Computed values

DFT-r2SCAN run on aluminum nitride (P6_3mc), ordered substitutional alloy with Ge occupying 1/8 of the Al sites, hexagonal wurtzite, P3m1-symmetric Al7GeN8 cell with no net charge, stretched along [0001], free of lateral and shear stress (remark: run without spin, though a magnetic state lies lower at the highest stress) finished: elastic strain energy per atom under a tensile strain of 1% = 0.9 meV/atom, elastic strain energy per atom under a tensile strain of 2.5% = 5.5 meV/atom, elastic strain energy per atom under a tensile strain of 5% = 22.2 meV/atom, elastic strain energy per atom under a tensile strain of 7.5% = 50.1 meV/atom, elastic strain energy per atom under a tensile strain of 10% = 88.2 meV/atom, elastic strain energy per atom under a tensile strain of 12.5% = 134.3 meV/atom
DFT-r2SCAN run on Si (Fd-3m), ordered alloy with Ti on 1 of 16 Si sites, neutral Si15Ti cell of symmetry F-43m, in shear on (111) along [11-2], other stresses relaxed (remark: the structure may change to another form before the highest stress) finished: deformation energy (28% strain in shear) = 161.1 meV/atom